Simulation summary

LDA gives cubic La$_4$Se$_3$S [Pm-3m] (remark: doubtful: it includes the strain energy of another functional's geometry) a mixing energy relative to LaS and LaSe in the Fm-3m structure of 14.52 meV per atom.